Simulation summary

Q: What does the study of a magnetic slab (r²SCAN) give for Mn2SbTe (space group #122)?
A: The surface enhancement of the magnetic moment of the most magnetic element is 0.00 Bohr magnetons.